Calculated properties

Q: What does HSE06+D3(BJ) give for Si₂C₃ in Imma, no. 74 ((010)-plane biaxial strain: +0.8%)?
A: The E_strain is 2.942 meV/atom and the mean biaxial stress (tension positive) is 5.548 GPa.

Q: What does PET-OMat-S (machine-learned potential) give for K3In2Br5 in I4/mmm (-1.2% biaxial strain in the (100) plane)?
A: The E_strain is 0.907 meV/atom and the mean biaxial stress (tension positive) is -0.325 GPa.

Q: What does PET-OMat-S (machine-learned potential) give for Tl2RhF6 in Fm-3m (-3% uniaxial strain along [110], other dimensions held)?
A: The E_strain is 1.271 meV/atom and the σ (uniaxial, tension positive) is -0.776 GPa.

Q: What does SevenNet-l3i5 (machine-learned potential) give for Pd₂B in Pnnm, no. 58 ((001)-plane biaxial strain: +1.5%)?
A: The E_strain is 3.032 meV/atom and the mean biaxial stress (tension positive) is 2.464 GPa.

Q: What does MACE-MPA-0 (machine-learned potential) give for Co₃Si in P6₃/mmc, no. 194 (+3% [11̄00] uniaxial strain)?
A: The E_strain is 5.659 meV/atom and the σ (uniaxial, tension positive) is 5.699 GPa.

Q: What does PET-OMAD-S (machine-learned potential) give for a freestanding sheet of ordered Hf₀.₂₅Zr₀.₂₅Ti₀.₅Se₂ (in-plane uniaxial ε = -0.5%, ⊥ shortest lattice translation)?
A: The E_strain is 0.152 meV/atom and the uniaxial membrane stress (negative in compression) is -0.281 N/m.

Q: What does SevenNet-0 (machine-learned potential) give for Mg6SnAl in P4/mmm (+1.5% biaxial strain in the (100) plane, other dimensions held)?
A: The E_strain is 2.684 meV/atom and the mean biaxial stress (tension positive) is 1.258 GPa.

Task: estimate the PBEsol result for NbP₂ in C2/m, no. 12 ((010)-plane biaxial strain: -3%).
Answer: E_strain 37.32 meV/atom and mean biaxial stress (tension positive) -12.92 GPa

Q: What does PET-OMat-S (machine-learned potential) give for Fe3C in P6322 (-0.75% biaxial strain in the (0001) plane)?
A: The E_strain is 1.039 meV/atom and the mean biaxial stress (tension positive) is -2.212 GPa.

Q: What does PET-MAD-S 1.6 (machine-learned potential) give for AlHg₂CuSe₄ in Cm, no. 8 (-1% [001] uniaxial strain)?
A: The E_strain is 0.331 meV/atom and the σ (uniaxial, tension positive) is -0.434 GPa.

Q: What does MACE-MPA-0 (machine-learned potential) give for MoCo5 in Cmmm (-1.5% biaxial strain in the (100) plane)?
A: The E_strain is 5.623 meV/atom and the mean biaxial stress (tension positive) is -5.546 GPa.

Q: What does SevenNet-0 (machine-learned potential) give for Ta₂ZrC₃ in I4/mmm, no. 139 (+2.4% [100] uniaxial strain)?
A: The E_strain is 6.264 meV/atom and the σ (uniaxial, tension positive) is 7.122 GPa.

Task: estimate the OFR2 result for ordered In₀.₂₅Al₀.₇₅P in Amm2, no. 38 ((100)-plane biaxial strain: -1%).
Answer: E_strain 1.876 meV/atom and mean biaxial stress (tension positive) -1.651 GPa

Task: estimate the PBEsol result for Si2GeSn in Pmm2 (+4.5% biaxial strain in the (001) plane, other dimensions held).
Answer: E_strain 43.60 meV/atom and mean biaxial stress (tension positive) 5.938 GPa

Task: estimate the SevenNet-l3i5 (machine-learned potential) result for Mo₂VS₄ in C2/m, no. 12 (-1.2% [001] uniaxial strain).
Answer: E_strain 0.968 meV/atom and σ (uniaxial, tension positive) -1.579 GPa

Task: estimate the r2SCAN result for Ba₂HgSbBi in Cmc2₁, no. 36 ((001)-plane biaxial strain: -1.5%).
Answer: E_strain 3.114 meV/atom and mean biaxial stress (tension positive) -0.820 GPa